Computed values

Hf4CuP (P4/mcc) | MACE-MPA-0 (machine-learned potential) | formation energy: -0.54 eV/atom
Rh3GeBi2 (Cm), Pb substituting for Bi, 1 in 12 | r2SCAN+SOC | density of states within about 0.4 eV of the Fermi level: 0.505 states/eV per atom
CoPdNi2 (110) surface (P4/mmm), thickness t = 9.1 Å | HSE06 (remark: doubtful: the run may have ended in a false, metastable or unconverged electronic or spin state) | density of states within about 0.2 eV of the Fermi level: 0.158 states/eV per atom | spin polarisation near the Fermi level: -4.87 % | largest spin moment on one atom: 2.267 μB
FePt5Zn4 (101) surface (P4/mmm), thickness t = 11.1 Å | HSE06 | density of states within about 0.2 eV of the Fermi level: 0.259 states/eV per atom | spin polarisation near the Fermi level: -13.75 % | largest spin moment on one atom: 3.590 μB
FrKAu4P2 (I-4m2), Cd_Au, sublattice concentration 1/16 | HSE06 (remark: doubtful: it includes the strain energy of another functional's geometry) | substitution energy: 1.36 eV
stannite-type Cu2ZnSnS4, As_Sn, sublattice concentration 1/4 | optPBE-vdW (remark: doubtful: it includes the strain energy of another functional's geometry) | substitution energy: 1.40 eV
Co5Ni (10-10) surface (P-62m), thickness t = 14.8 Å | LDA | work function: 4.76 eV
ZrTiGe (Ima2) | MACE-MPA-0 (machine-learned potential) | volume: 18.2 Å³/atom
Ni2BiSbAs2 (P21) | PBEsol | calculated band gap: 0.00 eV
Pd5CuSn2 (Pbam), neutral V_Pd (site 2 of 3), 32-site supercell | PBEsol | density of states within about 0.4 eV of the Fermi level: 0.356 states/eV per atom
NiF3 (11-20) surface (R-3), thickness t = 4.8 Å | PBEsol | largest spin moment on one atom: 0.756 μB
C14 Laves phase ScTc2 (10-10) surface, thickness t = 13.5 Å | WC (remark: doubtful: it includes the strain energy of another functional's geometry) | surface energy: 2.33 J/m2
LuScTa2O8 (C2), neutral V_Ta (site 1 of 2), 24-site supercell | r2SCAN | net spin moment of the cell: 5 μB | largest spin moment on one atom: 1.059 μB
Mg6Te5Se (C2/m) | vdW-DF-cx (remark: doubtful: it includes the strain energy of another functional's geometry) | formation energy: -0.93 eV/atom
K5H4F (Immm), (100) surface, 5.9 Å film | LDA | ionization energy: 3.65 eV
Nb6WC2N5 (P1), neutral Nb vacancy (site 5 of 6), 28-atom cell, from the pure elements | TM (remark: doubtful: it includes the strain energy of another functional's geometry) | formation energy: 5.42 eV
Sr2CoCuP2 (P-6m2), neutral V_Sr, 24-site supercell | PBEsol (remark: doubtful) | net spin moment of the cell: 3.368 μB
Y2RuF2 (I4/mmm) | r2SCAN | lattice constant a: 3.526 Å | lattice constant c: 13.07 Å | density: 6.476 g/cm³ | mean distance to the nearest neighbour: 2.505 Å | shortest distance between two atoms: 2.382 Å
Mg3Ag12Al (P4/mmm), neutral Mg_Ag (site 4 of 5), 32-site supercell | r2SCAN | density of states within about 0.4 eV of the Fermi level: 0.304 states/eV per atom
La2Au3GaAl4 (P-4m2), Sn_Al (site 2 of 3), x_Sn = 12.5% | HSE06 | density of states within about 0.4 eV of the Fermi level: 0.350 states/eV per atom
SrBi2O4 (C2/m), Rh substituting for Bi (site 2 of 2), 1 in 8 | r2SCAN+D3(BJ) | net spin moment of the cell: 2 μB
TiCo4Ni4 (I4/mmm) | r2SCAN (remark: doubtful: it includes the strain energy of another functional's geometry) | formation energy: -0.10 eV/atom
CaAg5In (I-4m2), neutral He_i, 28-site supercell | GAM | density of states within about 0.4 eV of the Fermi level: 0.366 states/eV per atom
CaCoNiGe2 (100) surface (I-4m2), thickness t = 5.9 Å | PET-OMat-S (machine-learned potential) | surface energy: 1.20 J/m2
Ba5Bi2O2 (P4/mmm), neutral H_i, 36-site supercell | vdW-DF2 | calculated gap between filled and empty levels: 0.000 eV
Ta2WMo (Fm-3m), V substituting for Mo, 1 in 8 | MS1 (remark: doubtful: it includes the strain energy of another functional's geometry) | substitution energy: 0.33 eV
La3B4 (100) surface (Immm), thickness t = 4.8 Å | r2SCAN | density of states within about 0.2 eV of the Fermi level: 0.538 states/eV per atom
AgBiSF2 (Cmcm) | PBEsol | formation energy: -1.32 eV/atom
Mo3Ru2Ni (11-20) surface (P-6m2), thickness t = 4.1 Å | r2SCAN+rVV10 | work function: 4.20 eV
Rb2CaMgSb2 (P-4m2), neutral Rb vacancy, 24-atom cell | DD-RSH-CAM (remark: doubtful: the k-mesh, or the interpolation on it, may be too coarse) | calculated widest gap near the Fermi level: 1.740 eV
Sc3Si5 (P31m), Al_Si (6-fold site), sublattice concentration 1/15 | LDA | density of states within about 0.4 eV of the Fermi level: 0.354 states/eV per atom
Na2SnICl3 (Amm2) | PET-OMat-S (machine-learned potential) | formation energy: -1.48 eV/atom